FeZn13 (space group #12), gallium-for-zinc substitution (site 1 of 5), x_Ga = 3.85% by PBEsol+DMFT => largest screened d-shell local moment in the paramagnetic phase 0.298 Bohr magnetons, maximum short-time (τ = 0) d-shell moment 1.660 Bohr magnetons